Calculated properties

- gas-phase conversion of SiH2I2 to SiHBrI2 via protonolysis by HBr with release of H2: ωB97M-V//ωB97X-D3(BJ) Eckart transmission coefficient for the highest-energy transition state at 100 °C 1.5, Eckart transmission coefficient for the highest-energy transition state at 200 °C 1.3, Eckart transmission coefficient for the highest-energy transition state at 300 °C 1.2, Eckart transmission coefficient for the highest-energy transition state at 400 °C 1.1
- gas-phase reaction (CH3C5H4)Rh(C6H8) + PH3 → Rh(PH2)(C6H8) + CH3C5H5, MeCpH: 1-methylcyclopentadiene, chd: 1,3-cyclohexadiene: ωB97M-V//ωB97X-D3(BJ) Eckart transmission coefficient for the highest-energy transition state at 100 °C 1, Eckart transmission coefficient for the highest-energy transition state at 200 °C 1, Eckart transmission coefficient for the highest-energy transition state at 300 °C 1, Eckart transmission coefficient for the highest-energy transition state at 400 °C 1
- exchange reaction ReF6(g) + SiH2I2(g) → ReF5I(g) + SiH2FI(g): ωB97M-V//ωB97X-D3(BJ) Eckart transmission coefficient for the highest-energy transition state at 100 °C 1, Eckart transmission coefficient for the highest-energy transition state at 200 °C 1, Eckart transmission coefficient for the highest-energy transition state at 300 °C 1, Eckart transmission coefficient for the highest-energy transition state at 400 °C 1
- exchange reaction TaH(CH3)2Cl2(g) + AlH3(g) → TaH2(CH3)Cl2(g) + AlH2(CH3)(g): ωB97M-V//ωB97X-D3(BJ) Eckart transmission coefficient for the highest-energy transition state at 100 °C 1, Eckart transmission coefficient for the highest-energy transition state at 200 °C 1, Eckart transmission coefficient for the highest-energy transition state at 300 °C 1, Eckart transmission coefficient for the highest-energy transition state at 400 °C 1
- gas-phase abstraction Rh(MeCp)(chd) + NH2 → Rh(cyclo[CH2CHCHCHCHCH])(MeCp) + NH3, chd: 1,3-cyclohexadiene: ωB97M-V//ωB97X-D3(BJ) Eckart transmission coefficient for the highest-energy transition state at 100 °C 0.44, Eckart transmission coefficient for the highest-energy transition state at 200 °C 0.48, Eckart transmission coefficient for the highest-energy transition state at 300 °C 0.51, Eckart transmission coefficient for the highest-energy transition state at 400 °C 0.53
- formation of Al(C2H4)(C2H5)2 and OH from Al(C2H5)3 and a free O atom via gas-phase abstraction: ωB97M-V//ωB97X-D3(BJ) Eckart transmission coefficient for the highest-energy transition state at 100 °C 1, Eckart transmission coefficient for the highest-energy transition state at 200 °C 1, Eckart transmission coefficient for the highest-energy transition state at 300 °C 1, Eckart transmission coefficient for the highest-energy transition state at 400 °C 1
- the gas-phase protolysis MoCl2F2 + HF → MoClF3 + HCl: ωB97M-V//ωB97X-D3(BJ) Eckart transmission coefficient for the highest-energy transition state at 100 °C 1, Eckart transmission coefficient for the highest-energy transition state at 200 °C 1, Eckart transmission coefficient for the highest-energy transition state at 300 °C 1, Eckart transmission coefficient for the highest-energy transition state at 400 °C 1
- gas-phase silylation Ni(EtCp)2 + SiH4 → Ni(EtCp)(SiH3) + EtCpH, EtCpH: 1-ethylcyclopentadiene: ωB97M-V//ωB97X-D3(BJ) Eckart transmission coefficient for the highest-energy transition state at 100 °C 3.1, Eckart transmission coefficient for the highest-energy transition state at 200 °C 2, Eckart transmission coefficient for the highest-energy transition state at 300 °C 1.6, Eckart transmission coefficient for the highest-energy transition state at 400 °C 1.4